According to DFT (r2SCAN), Y₂FeNiAl₄ [No. 38] has a free-carrier plasma frequency of 2.94 eV, a vF,rms of 3.24 ×10⁵ m/s, a ρ0λ product of 20.2 ×10⁻¹⁶ Ω m², a min. plasma freq. of 2.22 eV, a largest principal plasma frequency of 3.43 eV and a resistivity × MFP along the best axis of 15.1 ×10⁻¹⁶ Ω m².
At the DFT (r2SCAN) level, SrIrPdAl₅ [No. 44] shows a free-carrier plasma frequency of 4.73 eV, a vF,rms of 6.40 ×10⁵ m/s, a ρ0λ product of 14.8 ×10⁻¹⁶ Ω m², a min. plasma freq. of 3.75 eV, a largest principal plasma frequency of 5.56 eV and a resistivity × MFP along the best axis of 11.0 ×10⁻¹⁶ Ω m².